[SevenNet-0 (machine-learned potential)] NbTaLi₂O₆ [C2, No. 5], under biaxial strain of +1.5% in the (001) plane, other dimensions fixed: strain energy = 3.782 meV per atom, avg. in-plane stress (+ = tension) = 3.173 GPa
[GGA-PBE] CoAl3Cu2 [P4mm], at 1.5 GPa: lattice parameter a = 2.754 Å, length of lattice vector c = 10.65 Å, ρ = 5.489 g/cm3, avg. NN distance rNN = 2.529 Å, mean bond length between the Al site and its 12 nearest neighbours = 2.777 Å